DFT results

Within r²SCAN, Nd$_{8}$PoO$_{3}$(AsO$_{4}$)$_{7}$F (P1, triclinic) is found to have a volume per atom of 14 Å³/atom.

Within BEEF-vdW, interstitial hydrogen ($\mathrm{H_{i}}$) in TaIrGe (F-43m, cubic) (remark: in a cell of 12 atoms) is found to have an effective volume of one added hydrogen atom of 2.1 Å³.

Within r²SCAN, the (10-10) Ru$_{3}$Ge surface (P6$_{3}$/mmc, hexagonal) is found to have a surface energy per unit area of 1.5 J/m^2.

Within r²SCAN, CdHfO$_{3}$ (R-3, rhombohedral) is found to have a net magnetization of 0.0 μB/atom.

CaTh$_{2}$N$_{3}$F (R-3m, rhombohedral) was studied in DD-RSH-CAM, where its calculated DD-RSH-CAM band gap equals 2.62 eV.

the (0001) Bi$_{3}$OTe$_{3}$ surface (P6$_{3}$/m, hexagonal) was studied in r2SCAN+rVV10, where its electron work function equals 4.1 eV.

Within HSE, Sc$_{6}$Ge$_{7}$Br$_{14}$Cl$_{18}$ (P1, triclinic) is found to have a calculated band gap of 3.3 eV.

Mg$_{3}$ZnO$_{4}$ (Cm, monoclinic) was studied in evGW0, where its calculated band gap equals 5.8 eV.

Interstitial hydrogen ($\mathrm{H_{i}}$) in AlNbO$_{3}$ (P2$_{1}$, monoclinic) was studied in r2SCAN, against HSE06's band edges, where its depth of the donor charge transition level from the CBM equals 0.88 eV, its depth of the deepest CTL from the closest band edge equals 0.88 eV, its acceptor ionisation energy (E$_{A}$ − E$_{V}$) equals 1.51 eV and its ΔE$_{form}$(H_i, q = +1) at the VBM equals 0.75 eV.

Within r²SCAN, Lu$_{6}$Ni$_{16}$Ge$_{7}$ (Fm-3m, cubic) is found to have a formation energy per atom of -0.6 eV per atom.

A neutral silicon vacancy defect ($\mathrm{Vac_{Si}}$) in fluorite-type CoSi$_{2}$ was studied in r2SCAN with the RPA's correction, where its energy to create a vacancy of the most electronegative constituent (RPA-corrected) equals 1.97 eV.

Within r2SCAN+rVV10, Ba$_{5}$Bi$_{3}$O (I4/mcm, tetragonal) is found to have a net magnetization of 0.0 μB/atom.

Within r²SCAN, the (10-13) surface of TiW4C5 (P63/mmc) is found to have a surface energy per unit area of 3.9 J/m^2.

Within GGA-PBEsol, U$_{2}$Ni$_{9}$Al (Immm, orthorhombic) is found to have a shear modulus of elasticity of 82 GPa and a tensile modulus of 216 GPa.

SnSi2O5 (P21/c) was studied in r²SCAN, where its D$_{calc}$ equals 3.76 g/cm3, its energy above the convex hull of competing phases equals 78 meV per atom and its cohesive energy of the solid equals 5.89 eV per atom.

Measurements on LiVO3 (C2/c) find a density of 3.005 g/cm³ (single crystal, Archimedes). monoclinic LiVO$_{3}$ (C2/c, monoclinic) was studied in r2SCAN+U, where its D$_{calc}$ equals 3.03 g/cm3 and its energy above the convex hull of competing phases equals -2 meV per atom.

Within r2SCAN+rVV10, Cs$_{3}$K(TeO$_{3}$)$_{2}$ (P-3, trigonal) is found to have an electron effective mass for density of states calculations of 2.66 m₀, a m*$_{DOS}$,h of 3.35 m₀, a closest approach in energy of the next band to the lowest conduction band in the vicinity of the CBM of 0.46 eV, a smallest principal value of the conduction-band effective mass tensor of 1.47 m₀, a maximum directional electron effective mass of 2.86 m₀ and a magnitude of the exchange splitting of the conduction band edge of 0.00 eV.

ErNiSn (P6$_{3}$mc, hexagonal) was studied in r²SCAN (remark: 4f moments left out), where its net magnetization equals 0.0 μB/atom.

dhcp La (P63/mmc) was studied in r2SCAN+rVV10, where its net magnetization equals 0.0 μB/atom.

Within r²SCAN, Li$_{2}$Pd$_{2}$Cu (I4/mmm, tetragonal) is found to have a formation energy per atom of -0.3 eV per atom.

Sr$_{3}$TiN$_{3}$H (Cmcm, orthorhombic) was studied in HSE, where its calculated band gap equals 1.6 eV.

Within r2SCAN+rVV10, the (001) Hg$_{2}$ScIn$_{3}$Sn$_{2}$S$_{12}$ surface (C2/m, monoclinic) is found to have a surface energy per unit area of 0.4 J/m^2.

The (111) surface of Mg2Ta2Mo3N8 (Cmc21) was studied in GGA-PBEsol (remark: may be polar), where its surface energy per unit area equals 2.6 J/m^2.

When Mn4Si7 (P-4c2) is measured, the density is 5.186 g/cm³ (tetragonal Mn4Si7 type). higher manganese silicide Mn$_{4}$Si$_{7}$ was studied in r²SCAN, where its D$_{calc}$ equals 5.39 g/cm3, its energy above the convex hull of competing phases equals 18 meV per atom and its cohesive energy of the solid equals 4.39 eV per atom.

The (110) surface of Ba2AgGaO4 (P4/mmm) was studied in r²SCAN (remark: may be polar), where its surface energy per unit area equals 1.5 J/m^2.

Ag$_{14}$BiIn$_{7}$Ga$_{6}$O$_{28}$ (P-3, trigonal) was studied in r2SCANh, where its formation energy per atom equals -1.2 eV per atom.

Within r²SCAN, the (105) TiV$_{2}$Ru$_{2}$ surface (I4/mmm, tetragonal) is found to have a surface energy per unit area of 2.7 J/m^2.

Within r²SCAN, Si$_{3}$C$_{2}$N$_{6}$ (R-3c, rhombohedral) is found to have an electron effective mass of 1.64 m₀.

Na2SrGeSb2(PO4)6 (C2/m) was studied in r²SCAN, where its D$_{calc}$ equals 3.73 g/cm3 and its cohesive energy of the solid equals 5.08 eV per atom.

Tl$_{23}$Cu$_{8}$MoBr$_{48}$ (P-1, triclinic) was studied in r2SCAN+U+rVV10 (remark: the magnetic order is undecided), where its largest local moment equals 2.32 Bohr magnetons, its saturation magnetic polarisation J$_{s}$ equals 0.01 T and its magnetic energy difference ΔE = E$_{other}$ − E$_{FM}$ (lowest-energy other order) equals 0.0 meV per magnetic atom.

Within HSE, Cs$_{3}$InO$_{3}$ (P2$_{1}$/c, monoclinic) is found to have a calculated smallest direct gap of 3.62 eV, a D$_{calc}$ of 5.21 g/cm3 and an energy above the convex hull of competing phases of -19 meV per atom.

Within HSE, TlHf$_{9}$TaO$_{21}$ (P-1, triclinic) is found to have a calculated smallest direct gap of 3.98 eV.